First-principles data

[HSE06+D3] Sr2SBr2 in R-3m: unit cell dimension a = 4.391 angstrom, cell parameter along the c axis = 29.77 angstrom, ρ = 3.679 g/cm³, mean nearest-neighbor separation = 3.025 angstrom
[PBEsol] ScZrCu2Ga2 in P-6m2, in the YZrCu2Ga2 lattice: ρλ product along [001] = 11.73 10⁻¹⁶ Ω m²
[r²SCAN+rVV10] CsCdTlCl6 in P312, +0.75% biaxial strain in the (0001) plane: total energy per atom referenced to zero strain = 0.303 meV per atom, mean biaxial stress (tension positive) = 0.196 GPa
[PET-OMat-S (machine-learned potential)] AuAlS2 in I4/mcm, in the InAlS2 lattice: wavenumber of the lowest-lying optical phonon at the Brillouin zone centre (negative if imaginary) = -131.5 cm⁻¹